crystal & symmetry & functional & ΔEf [eV atom⁻¹] \\
\hline
Ca2Rh5GaP2 & P4/mbm & r2SCAN & -0.9 \\
Mg3Cu4Al2 & C2/m & r2SCAN & -0.2 \\
Na2Ca2OsO6 & C2/m & r2SCAN & -2.1 \\
Cr2B & Pnma & r2SCAN & -0.1 \\
ScFe2P2 & I4/mmm & r2SCAN & -0.8 \\
Ag2AlSn & P4/mmm & r2SCAN & 0.1 \\
C20H10CoN12 & P-1 & r²SCAN+rVV10 & 0.2 \\
Cd2PdF8 & C2/m & r2SCAN & -2.0 \\